K3 O1 S2 (P3, No. 143) / DFT-PBE (remark: doubtful: the cell and its end members may not have kept one structure) / mixing enthalpy with respect to P-62m KS and P-62m KO -43.87 meV/atom